Computed values

[ωB97X-D3(BJ)] gaseous Ru(allyl)⁻, singlet, anion of: (allyl)ruthenium (remark: a ground state's spin is unsure; lacks the spin-orbit correction): shortest centre–ligand Ru–C bond distance = 2.022 Å, maximum Ru–C distance (central atom to ligand) = 2.073 Å
[ωB97X-D3(BJ)] gaseous Ru(PhEt)⁺, doublet, cation of: (ethylbenzene)ruthenium: shortest centre–ligand Ru–C bond distance = 2.152 Å, maximum Ru–C distance (central atom to ligand) = 2.262 Å
[ωB97X-D3(BJ)] gaseous Ru(MeCp)⁺, singlet, cation of: (methylcyclopentadienyl)ruthenium: shortest centre–ligand Ru–C bond distance = 2.087 Å, maximum Ru–C distance (central atom to ligand) = 2.099 Å
[ωB97X-D3(BJ)] gaseous Ru(CO)4(CNMe), name: tetracarbonyl(methyl isocyanide)ruthenium: shortest centre–ligand Ru–C bond distance = 1.930 Å, maximum Ru–C distance (central atom to ligand) = 2.008 Å, narrowest C–Ru–C angle = 89 deg, largest C–Ru–C bond angle = 180 deg
[ωB97X-D3(BJ)] gaseous Ru(allyl)(CO)3⁺, singlet, cation of: (allyl)tricarbonylruthenium: shortest centre–ligand Ru–C bond distance = 1.842 Å, maximum Ru–C distance (central atom to ligand) = 2.211 Å, narrowest C–Ru–C angle = 90 deg, largest C–Ru–C bond angle = 99 deg, smallest C-Ru-allyl angle = 99 degrees, largest C-Ru-allyl angle = 130 degrees
[PBE0-D3(BJ)] gaseous Ru(tmm)(CO)3, tmm: trimethylenemethane: shortest Ru-C distance from centre to ligand = 1.914 Å, max. Ru-C bond length in the coordination sphere of the central Ru = 2.223 Å, Knizia IAO charge on the central Ru atom = 0.66 e, atoms-in-molecules (AIM) charge of the central Ru = 0.81 e
[ωB97X-D3(BJ)] gaseous Ru(allyl)2(cod), name: bis(allyl)(1,5-cyclooctadiene)ruthenium: shortest centre–ligand Ru–C bond distance = 2.169 Å, maximum Ru–C distance (central atom to ligand) = 2.237 Å, allyl-Ru-allyl angle = 107 degrees, allyl-Ru-cod angle = 127 degrees